Computed values

Q: What does r2SCAN give for CuTiB (space group P3̄m1) (-1.5% (0001) biaxial strain)?
A: The (0001) out-of-plane strain is 1.305 %.

Task: estimate the PET-OMat-S (machine-learned potential) result for AlHg₂CsTe₄ (space group I222).
Answer: volume per atom 42.2 Å3/atom

Q: What does PET-OMat-S (machine-learned potential) give for Au₂LaSbAs (space group P4/nmm)?
A: The volume per atom is 24.0 Å3/atom.

Q: What does PBEsol give for Pd8Mn (space group I4/mmm) (spins alternating (001) planes)?
A: The density of states within about 0.4 eV of the Fermi energy is 1.281 states/eV per atom and the largest atomic spin magnetic moment is 3.882 μ_B.